Relaxed structures from a DFT study of a Ga vacancy near the interface of SiO2 on GaN(1-100)

They can include metastable forms and reference structures, such as a clean host or a free molecule. Learned potentials proposed many of the starting structures, and made any amorphous part.

A periodic cell (Ga159H8N160O140Si70, net moment 3 μB), relaxed in HSE06:
537
Lattice="12.7344 10.3688 0 -12.7344 10.3688 0 -0.7418 0.9081 25.2844" pbc="T T T"
N -1.845 4.702 0.415
N -1.84 15.071 0.422
Ga -1.83 2.728 0.597
N 4.575 4.836 0.629
Ga 1.392 8.048 0.606
N 10.851 9.889 0.65
N -11.272 10.034 0.606
N 1.462 10.038 0.606
Ga -1.831 13.098 0.6
N 4.574 15.205 0.634
Ga 1.393 18.412 0.608
Ga 1.404 2.793 0.69
N -5.021 4.611 0.701
N 1.395 4.747 0.666
Ga -1.805 7.937 0.654
Ga -4.998 8.018 0.701
Ga 7.739 8.018 0.699
N -1.884 9.891 0.65
Ga 1.403 13.164 0.692
N -5.019 14.979 0.7
N 1.395 15.115 0.676
Ga -1.802 18.303 0.657
Ga -8.184 8.055 0.808
Ga 4.552 8.057 0.805
N -8.113 10.01 0.832
N 4.621 10.012 0.832
Ga -8.141 13.247 0.807
Ga 4.593 13.248 0.808
N -5.039 9.987 0.91
N 7.698 9.987 0.908
Ga -5.005 13.066 0.947
Ga 7.732 13.066 0.944
Ga -0.215 0.237 1.499
Ga -3.397 5.363 1.546
Ga -0.256 5.425 1.458
Ga -0.216 10.609 1.499
Ga -3.397 15.731 1.548
Ga -0.252 15.792 1.475
N -0.224 2.187 1.575
Ga 2.969 5.481 1.585
N -3.392 7.312 1.629
N -0.186 7.379 1.586
N -0.224 12.558 1.578
Ga 2.968 15.847 1.598
N -3.392 17.68 1.63
N -0.184 17.744 1.591
Ga -6.564 5.424 1.654
Ga 6.171 5.426 1.651
N -6.576 7.367 1.689
N 2.919 7.423 1.673
N 6.16 7.37 1.686
Ga -9.749 10.649 1.694
Ga -3.389 10.582 1.726
Ga 9.347 10.581 1.725
Ga 2.986 10.652 1.693
N -3.332 12.526 1.729
N 9.404 12.526 1.727
N -9.753 12.6 1.685
N 2.982 12.602 1.687
N 2.919 17.788 1.674
Ga -6.589 10.637 1.841
Ga 6.147 10.637 1.838
N -6.623 12.575 1.839
N 6.113 12.575 1.836
N -0.238 4.787 3.332
Ga -0.222 2.823 3.415
N -3.387 4.775 3.419
N 2.969 4.809 3.424
Ga -0.208 8.009 3.42
N -0.209 9.973 3.376
Ga -0.225 13.192 3.418
N -3.388 15.144 3.421
N -0.23 15.154 3.352
N 2.972 15.177 3.437
Ga -0.203 18.373 3.425
N -0.209 20.337 3.375
Ga -3.362 2.822 3.522
Ga 2.966 2.85 3.504
Ga -9.793 8.019 3.503
Ga -6.576 7.997 3.526
Ga -3.385 7.97 3.467
Ga 2.942 8.032 3.5
Ga 6.162 7.999 3.522
Ga 9.351 7.97 3.468
N -3.384 9.929 3.527
N 9.352 9.929 3.526
N -9.768 9.975 3.499
N 2.966 9.986 3.501
Ga -3.366 13.191 3.524
Ga 2.967 13.222 3.506
N -6.584 15.175 3.489
N 6.153 15.169 3.495
N -6.586 9.947 3.612
N 6.15 9.949 3.611
Ga -6.592 13.225 3.614
Ga 6.15 13.22 3.609
Ga -1.788 5.418 4.346
Ga 1.355 5.442 4.301
Ga -1.79 15.786 4.348
Ga 1.352 15.794 4.342
N -1.771 2.181 4.412
N 1.357 2.193 4.373
Ga -4.966 5.421 4.391
Ga 4.528 5.455 4.397
N -8.194 7.384 4.426
N -4.971 7.365 4.422
N -1.777 7.369 4.389
N 1.355 7.383 4.404
N 4.54 7.393 4.419
N 7.764 7.367 4.423
Ga -11.382 10.609 4.368
Ga -1.773 10.592 4.382
Ga 1.351 10.618 4.372
Ga 10.964 10.591 4.381
N -1.775 12.549 4.412
N 1.356 12.574 4.38
N 7.776 12.556 4.448
Ga -4.971 15.789 4.394
Ga 4.548 15.808 4.403
N -1.777 17.736 4.39
N 1.355 17.746 4.414
Ga -8.196 10.612 4.458
Ga -4.966 10.598 4.455
Ga 4.542 10.615 4.459
Ga 7.771 10.596 4.454
N -8.203 12.564 4.459
N -4.963 12.558 4.45
N 4.538 12.571 4.459
N 1.173 4.72 6.079
Ga -1.79 2.83 6.238
Ga 1.368 2.808 6.218
N 4.703 4.745 6.165
N -4.975 4.784 6.232
N -1.808 4.787 6.202
Ga -1.786 8.01 6.232
Ga 1.35 8 6.238
N -11.367 9.97 6.212
N -1.785 9.963 6.224
N 1.362 9.97 6.21
N 10.951 9.96 6.222
Ga -1.794 13.197 6.238
Ga 1.364 13.2 6.22
N -4.958 15.156 6.237
N -1.792 15.154 6.2
N 1.366 15.157 6.193
N 4.558 15.161 6.24
Ga -1.776 18.375 6.233
Ga 1.371 18.382 6.25
Ga -8.188 8.014 6.267
Ga -4.978 8.009 6.258
Ga 4.57 8.001 6.259
Ga 7.767 8.011 6.259
N -8.188 9.964 6.275
N -4.975 9.96 6.277
N 4.553 9.966 6.273
N 7.763 9.963 6.277
Ga -8.192 13.207 6.28
Ga -4.972 13.202 6.274
Ga 4.551 13.206 6.276
Ga 7.768 13.199 6.271
N -9.788 12.558 7.144
N 2.95 12.555 7.148
Ga -0.213 15.793 7.147
Ga 2.952 15.798 7.138
N -0.217 2.181 7.159
Ga -3.385 5.421 7.155
Ga -0.234 5.443 7.171
N -6.587 7.375 7.167
N -3.372 7.373 7.158
N -0.209 7.383 7.208
N 6.161 7.383 7.174
N 2.954 7.575 7.219
Ga -9.787 10.598 7.161
Ga -6.583 10.603 7.163
Ga -3.372 10.605 7.157
Ga -0.208 10.605 7.157
Ga 2.949 10.593 7.163
Ga 6.154 10.607 7.162
Ga 9.366 10.605 7.157
N -6.573 12.557 7.168
N -3.378 12.562 7.183
N -0.215 12.56 7.156
N 6.164 12.565 7.165
N 9.359 12.562 7.182
Ga -6.556 15.808 7.169
Ga -3.368 15.79 7.156
Ga 6.163 15.793 7.151
N -3.363 17.742 7.159
N -0.197 17.745 7.204
N 2.953 17.751 7.202
Ga -0.208 20.966 7.158
Ga -0.223 2.832 8.979
N -3.384 4.785 8.998
N -0.23 4.793 8.995
Ga -6.591 8.012 9.005
Ga -3.365 8.016 8.988
Ga 6.15 8.025 9.008
N -9.778 9.966 8.99
N -6.587 9.961 8.984
N -3.38 9.972 8.989
N -0.205 9.97 8.992
N 2.957 9.976 9.004
N 6.148 9.972 8.986
N 9.356 9.973 8.99
Ga -9.774 13.192 8.955
Ga -6.567 13.207 8.991
Ga -3.389 13.203 9.021
Ga -0.223 13.204 8.981
Ga 2.961 13.201 8.968
Ga 6.167 13.209 8.992
Ga 9.344 13.202 9.02
N -6.547 15.163 8.998
N -3.373 15.153 8.999
N -0.217 15.161 8.991
N 2.955 15.16 8.971
N 6.17 15.162 8.992
Ga -3.359 18.385 8.988
N -0.205 20.328 8.991
N 2.961 4.745 9.144
Ga -0.183 8.026 9.059
Ga 2.958 8.023 9.099
Ga -0.179 18.381 9.057
Ga 2.957 18.39 9.057
N -1.8 2.201 9.94
N 1.367 2.171 9.856
Ga -4.968 5.405 9.936
Ga 1.346 5.473 9.904
Ga 4.59 5.459 9.869
N -4.969 7.358 9.861
N 7.769 7.362 9.863
Ga -11.356 10.577 9.935
Ga -8.181 10.589 9.905
Ga -4.996 10.623 9.872
Ga -1.789 10.611 9.909
Ga 1.377 10.585 9.941
Ga 4.555 10.597 9.912
Ga 7.742 10.626 9.874
Ga 10.948 10.608 9.909
N -8.165 12.547 9.86
N 1.369 12.549 9.863
N -1.799 12.57 9.941
N 4.568 12.557 9.867
Ga -4.953 15.777 9.94
Ga 1.373 15.821 9.908
Ga 4.558 15.807 9.874
Ga -1.813 5.414 9.956
N -8.184 7.388 9.979
N -1.782 7.369 9.952
N 4.562 7.399 9.99
N -4.991 12.58 9.951
N 7.742 12.582 9.951
Ga -1.799 15.781 9.953
N -1.779 17.735 9.953
N 1.391 7.408 10.089
N 1.402 17.766 10.079
Ga 1.377 2.874 11.63
Ga -4.961 8.035 11.644
Ga 7.778 8.037 11.647
Ga 1.377 13.241 11.639
N 1.355 4.838 11.717
N 4.572 4.807 11.677
N -8.202 9.957 11.724
N -5.012 9.98 11.67
N -1.785 9.955 11.724
N 4.535 9.961 11.731
N 7.724 9.982 11.672
N 10.951 9.955 11.723
Ga -8.18 13.217 11.656
Ga 4.555 13.216 11.666
N 1.363 15.203 11.717
N 4.562 15.172 11.678
Ga -1.792 2.849 11.776
N -4.947 4.777 11.797
N -1.831 4.798 11.806
Ga -8.158 8.023 11.843
Ga -1.778 8.007 11.774
N -11.348 9.931 11.758
N 1.385 9.934 11.763
Ga -5.018 13.203 11.812
Ga -1.791 13.218 11.777
Ga 7.716 13.204 11.813
N -4.94 15.146 11.8
N -1.824 15.166 11.805
Ga -1.774 18.375 11.774
Ga 4.583 8.028 11.855
Ga 1.409 8.016 12.026
Ga 1.413 18.381 12.014
N -9.783 12.599 12.509
N 2.951 12.597 12.518
N -0.162 2.149 12.609
Ga 2.987 5.411 12.644
N -6.484 7.333 12.607
N 6.257 7.334 12.612
N -3.414 7.424 12.648
Ga -3.409 10.583 12.589
Ga 9.328 10.583 12.59
N -3.395 12.516 12.638
N -0.163 12.518 12.613
N 9.34 12.516 12.638
N -3.41 17.793 12.65
Ga -6.6 10.546 12.66
Ga -0.203 10.548 12.694
Ga 6.138 10.548 12.667
Ga -9.772 10.617 12.712
Ga 2.962 10.618 12.718
N -6.642 12.51 12.717
N 6.094 12.511 12.723
Ga -6.579 15.747 12.654
Ga -0.21 15.739 12.75
Ga 6.147 15.746 12.65
Ga 2.986 15.78 12.654
Ga -0.2 20.916 12.69
Ga -3.395 5.443 12.813
Ga -0.217 5.371 12.753
Ga -3.387 15.811 12.814
N -0.245 7.325 12.91
N -0.24 17.693 12.907
N 3.105 7.369 13.103
N 3.103 17.737 13.102
H -3.366 12.787 13.62
H 9.368 12.788 13.62
O 2.886 4.447 14.144
Si 0.041 2.762 14.239
O -0.186 4.341 14.249
O -6.639 9.536 14.18
O 6.1 9.535 14.186
O -3.574 9.776 14.184
O 9.164 9.776 14.185
H -9.845 10.286 14.195
H 2.886 10.283 14.2
Si 0.041 13.133 14.243
Si -9.839 13.232 14.151
Si 2.895 13.231 14.16
O -0.181 14.711 14.25
O -6.744 14.773 14.178
O 2.885 14.815 14.153
O 5.986 14.777 14.178
Si -6.361 7.968 14.251
Si 6.379 7.967 14.256
Si -3.519 8.183 14.252
O -0.23 9.615 14.266
Si -6.979 13.204 14.323
Si 5.756 13.208 14.327
Si -3.513 18.552 14.254
O -0.223 19.984 14.262
Si -0.589 8.079 14.514
Si -0.582 18.449 14.511
O -3.279 5.048 14.592
O -3.27 15.417 14.594
O 1.511 2.302 14.773
O -8.463 12.722 14.808
O 1.51 12.67 14.779
O 4.273 12.722 14.815
O -7.522 7.081 14.94
O 5.216 7.077 14.941
Si 3.64 7.479 14.883
O -4.906 7.606 14.886
O 7.835 7.606 14.89
O -2.133 7.759 14.937
Si 3.636 17.852 14.882
O -2.125 18.13 14.936
O -1.078 1.932 15.052
O -1.081 12.304 15.054
O -6.071 12.524 15.437
O 6.666 12.53 15.44
O -9.044 8.916 15.679
O 3.696 8.911 15.681
O 2.853 6.447 15.838
O 0.157 7.389 15.759
O 2.852 16.82 15.838
O 0.163 17.76 15.757
Si -3.379 4.722 16.162
Si -3.379 15.09 16.162
O -4.838 4.147 16.512
O -4.839 14.512 16.502
Si -1.369 2.307 16.592
O -2.355 3.551 16.588
Si -1.37 12.675 16.594
O -2.354 13.92 16.595
Si -5.472 13.083 16.823
Si 7.263 13.086 16.828
O -4.494 11.865 17.151
O 8.239 11.866 17.154
O 0.027 2.729 17.267
O -3.127 5.881 17.256
Si -8.838 9.163 17.285
Si 3.899 9.16 17.286
O 0.028 13.096 17.267
O -3.133 16.247 17.26
Si 0.097 7.588 17.377
O -1.964 11.413 17.4
O 10.77 11.414 17.398
Si 0.097 17.956 17.375
Si 2.786 6.414 17.468
Si 2.786 16.785 17.468
O 0.401 9.161 17.585
O -9.942 10.291 17.646
O 2.795 10.289 17.645
O 0.399 19.53 17.587
O 1.246 6.587 17.925
O 1.246 16.956 17.926
O -9.104 7.708 17.958
O 3.63 7.705 17.96
O -7.453 9.63 18.005
O 5.284 9.626 18.007
O 3.417 5.096 18.147
O -6.442 13.342 18.069
O 6.291 13.344 18.073
O 3.416 15.467 18.148
O -1.251 7.288 18.19
Si -3.373 11.461 18.194
Si 9.363 11.46 18.195
O -1.252 17.654 18.185
Si -11.293 9.988 18.484
Si 1.444 9.988 18.483
Si -2.618 6.55 18.628
Si -2.618 16.918 18.629
Si 0.435 2.507 18.811
O -3.702 10.039 18.801
O 9.035 10.038 18.8
Si 0.436 12.875 18.811
O 1.652 3.461 19.117
O -3.791 7.53 19.14
O -11.92 11.336 19.06
O 0.818 11.337 19.06
O 1.651 13.832 19.117
O -3.79 17.898 19.141
Si 3.104 4.037 19.341
O -3.31 12.616 19.326
O 9.426 12.614 19.327
Si 3.103 14.408 19.342
O -8.576 13.199 19.399
O 4.156 13.2 19.4
Si -6.993 12.944 19.523
Si 5.738 12.944 19.525
Si -7.105 9.861 19.599
Si 5.63 9.861 19.6
O 1.848 9.011 19.678
O 1.847 19.38 19.679
O -0.775 2.941 19.765
Si -4.179 8.919 19.84
Si 8.558 8.919 19.84
O -6.691 11.401 19.831
O 6.041 11.401 19.832
O -0.775 13.308 19.765
O -2.304 5.617 19.937
O -2.3 15.987 19.94
O -5.793 9 20.043
O 6.944 9.001 20.045
Si -2.131 2.402 20.429
Si -2.132 12.771 20.428
O -8.42 9.583 20.523
O 4.315 9.582 20.524
O -6.334 13.795 20.739
O 6.396 13.792 20.744
O 3.117 4.706 20.8
Si -9.812 8.793 20.841
Si 2.923 8.793 20.841
O 3.114 15.075 20.802
O 3.332 7.256 20.93
O 3.332 17.625 20.929
O -1.84 11.291 20.966
O 10.898 11.291 20.967
O -4.569 5.333 21.16
O 5.48 5.82 21.226
O -3.311 9.115 21.21
O 9.425 9.115 21.21
O -4.566 15.705 21.161
O 5.478 16.188 21.229
Si -2.969 5.088 21.325
Si -2.966 15.458 21.327
O -2.638 3.509 21.481
Si 3.884 5.898 21.529
O -2.637 13.878 21.481
Si -6.038 15.161 21.544
Si 6.693 15.16 21.546
Si 3.882 16.267 21.532
O -0.677 8.999 21.781
Si -2.022 9.922 21.796
O -0.676 19.365 21.78
Si -2.02 20.289 21.796
O -10.674 9.167 22.144
O 2.06 9.17 22.142
O -2.391 5.768 22.711
O -2.386 16.134 22.715
Si 0.583 9.302 22.792
Si 0.583 19.667 22.793
O 3.489 5.795 23.107
O -12.421 10.881 23.123
O 0.313 10.885 23.123
O 3.485 16.164 23.109
O -6.026 15.05 23.167
O 6.706 15.051 23.169
O -2.214 10.428 23.312
O 10.523 10.425 23.312
O -4.525 11.046 23.836
O 8.21 11.044 23.834
O -7.308 11.073 23.897
O 5.427 11.075 23.896
O -10.106 11.262 23.855
O 2.628 11.266 23.855
O -4.466 6.61 23.952
O -4.461 16.973 23.955
Si -2.861 6.465 24.105
O -7.105 6.816 24.137
O 5.634 6.816 24.134
Si -2.856 16.832 24.11
O 0.555 8.441 24.153
O 0.555 18.806 24.154
Si -5.834 5.855 24.256
Si -2.993 11.405 24.293
Si 9.743 11.402 24.292
Si -11.639 11.659 24.269
Si 1.096 11.663 24.269
Si -5.831 16.221 24.255
O -2.646 2.595 24.372
O 0.788 2.851 24.373
Si 4.044 6.62 24.369
O -2.295 7.921 24.378
O -2.648 12.967 24.374
O 0.788 13.224 24.374
Si 4.039 16.989 24.372
O -2.293 18.289 24.38
O -9.255 8.097 24.527
O 3.482 8.096 24.525
H -5.698 8.731 24.472
H 7.042 8.731 24.47
Si -8.705 11.67 24.509
Si 4.03 11.673 24.509
Si -5.877 11.54 24.553
Si 6.86 11.539 24.551
O -8.659 13.262 24.552
O 4.076 13.265 24.552
O -5.788 13.111 24.669
O 6.95 13.111 24.666
H 0.686 5.985 24.983
H 0.685 16.358 24.995
